Calculated properties

- a-SiO2 surface at a coverage of 4.1 OH/nm², band of the rock of CH3 bonded to N (the 2nd highest in wavenumber of 6 such; one mode per cell) at the reacting site after the step O-H* + SiMe2(NMe2)2 → O-SiMe(NMe2)2* + CH4, simulation cell of 1.5 nm²: rev-vdW-DF2 (remark: such values missed their lab check in r2SCAN+rVV10; one small patch, and a learned potential made the glass; the product may have lower forms) harmonic frequency 1227 cm-1
- Si(100)-(2×1), with one NH2 and one H on each dimer, and every NH2 on the same side of the row, band of the antisymmetric C-H stretch of CH3 bonded to Si (6 modes per cell) at the reacting site after the step N-H* + SiMe3(NMe2) → N-SiMe3* + HNMe2, 1.2 nm² cell: rev-vdW-DF2 (remark: the product may have lower forms) intensity-weighted mean harmonic frequency 3004 cm-1